Calculated properties

Q: What does PET-OMAD-S (machine-learned potential) give for PtPdSi2 (Pmn21) (biaxially strained by +2% in the (001) plane)?
A: The elastic strain energy is 8.037 meV/atom and the mean in-plane stress (negative in compression) is 4.422 GPa.

Q: What does DFT (PBEsol) give for Al3Ga2InAs6 (Cm) (biaxially strained by -0.5% in the (001) plane)?
A: The elastic strain energy is 0.594 meV/atom and the mean in-plane stress (negative in compression) is -0.761 GPa.

Q: What does GFN1-xTB (tight binding) give for Ga2InP3 (P3m1) ((11-20) biaxial strain, ε∥ = -3.6%, ε⊥ = 0)?
A: The elastic strain energy is 35.85 meV/atom and the mean in-plane stress (negative in compression) is -7.347 GPa.

Task: estimate the DFT-LDA result for a two-dimensional crystal of HfSSe (uniaxial strain of +1.6% parallel to the shortest primitive vector, no Poisson relaxation).
Answer: elastic strain energy 1.905 meV/atom and uniaxial stress (tension positive) 1.242 N/m

Q: What does GFN1-xTB (tight binding) give for ordered GaP0.75As0.25 (Cm) (+3% strain along [010], no Poisson relaxation)?
A: The elastic strain energy is 7.174 meV/atom and the σ (uniaxial, tension positive) is 3.264 GPa.

Q: What does PET-OMat-S (machine-learned potential) give for SnSi6C7 (R3m) (biaxially strained by -1% in the (0001) plane)?
A: The elastic strain energy is 3.389 meV/atom and the mean in-plane stress (negative in compression) is -4.903 GPa.

Task: estimate the PET-OMAD-S (machine-learned potential) result for FeB-type HfSi (shear strain of +4.5% between the [010] and [100] directions).
Answer: elastic strain energy 14.30 meV/atom and shear stress σs 6.124 GPa

Q: What does MACE-MPA-0+D3(BJ) (machine-learned potential) give for AlN (F-43m) (+2% biaxial strain in the (111) plane, other dimensions held)?
A: The elastic strain energy is 13.51 meV/atom and the mean in-plane stress (negative in compression) is 9.888 GPa.

Q: What does SevenNet-0 (machine-learned potential) give for MnSc2S4 (Fd-3m) (uniaxial [001] strain of +1.6%)?
A: The elastic strain energy is 0.763 meV/atom and the σ (uniaxial, tension positive) is 0.756 GPa.

Task: estimate the rSCAN result for a two-dimensional crystal of Zr2Hf2Se4Te3S (uniaxially strained by +2% along a shortest lattice vector).
Answer: elastic strain energy 3.143 meV/atom and uniaxial stress (tension positive) 1.179 N/m

Q: What does PET-OMat-S (machine-learned potential) give for GaTi2 (P63/mmc) (uniaxial [11-20] strain of +1%)?
A: The elastic strain energy is 0.761 meV/atom and the σ (uniaxial, tension positive) is 1.527 GPa.

Q: What does PET-OMAD-S (machine-learned potential) give for Al11Ta2Ti3 (P4mm) (uniaxial [100] strain of +1.2%)?
A: The elastic strain energy is 0.992 meV/atom and the σ (uniaxial, tension positive) is 1.646 GPa.

Task: estimate the DFT (PBEsol) result for CuPr2O4 (I4/mmm) (uniaxial [100] strain of -3%) (remark: doubtful: the reference from which the result counts may be unsound).
Answer: elastic strain energy 5.731 meV/atom

Task: estimate the PET-OMAD-S (machine-learned potential) result for PdPt5Ge3 (Amm2) (+3.6% shear strain between [100] and [001]).
Answer: elastic strain energy 4.018 meV/atom and shear stress σs 2.373 GPa

Q: What does PET-OMat-S (machine-learned potential) give for SnMg2SiN4 (I-4) ((100) biaxial strain, ε∥ = +1.5%, ε⊥ = 0)?
A: The elastic strain energy is 5.283 meV/atom and the mean in-plane stress (negative in compression) is 4.422 GPa.

Task: estimate the DFT-LDA result for ordered In0.5Al0.5N (P3m1) (uniaxial [0001] strain of -1%).
Answer: elastic strain energy 1.180 meV/atom and σ (uniaxial, tension positive) -2.985 GPa

Q: What does PET-MAD-S 1.6 (machine-learned potential) give for SnAg8Se6 (Pmn21) (biaxially strained by +1.5% in the (001) plane)?
A: The elastic strain energy is 1.517 meV/atom and the mean in-plane stress (negative in compression) is 0.708 GPa.

Task: estimate the DFT (PBE) result for Ni2PCl (P-4m2) ((110) biaxial strain, ε∥ = +1.6%, ε⊥ = 0).
Answer: elastic strain energy 4.854 meV/atom and mean in-plane stress (negative in compression) 3.160 GPa

Task: estimate the DFT (PBEsol) result for rock-salt InN (Fm-3m) (+2.4% biaxial strain in the (001) plane).
Answer: elastic strain energy 11.56 meV/atom and mean in-plane stress (negative in compression) 6.051 GPa

Q: What does DFT-LDA give for alpha-SnSe (Pnma) (biaxially strained by -2.4% in the (100) plane)?
A: The elastic strain energy is 9.668 meV/atom and the mean in-plane stress (negative in compression) is -2.549 GPa.

Q: What does PET-OMat-S+D3(BJ) (machine-learned potential) give for ordered W0.5Mo0.5S2 (P-6m2) (biaxially strained by -3% in the (0001) plane)?
A: The elastic strain energy is 27.81 meV/atom and the mean in-plane stress (negative in compression) is -8.639 GPa.

Q: What does DFT (PBE) give for a two-dimensional crystal of TiZrSe2Te2 (both in-plane lattice constants changed by +3%) (remark: doubtful)?
A: The elastic strain energy is 15.13 meV/atom.

Task: estimate the PET-OMAD-S (machine-learned potential) result for GeSn5 (P3m1) (uniaxial [0001] strain of -1.5%).
Answer: elastic strain energy 1.419 meV/atom and σ (uniaxial, tension positive) -0.928 GPa

Q: What does rigid-ion Morse (force field) give for SnGeO4 (P21/c) (+1% biaxial strain in the (001) plane, other dimensions held)?
A: The elastic strain energy is 3.677 meV/atom and the mean in-plane stress (negative in compression) is 5.391 GPa.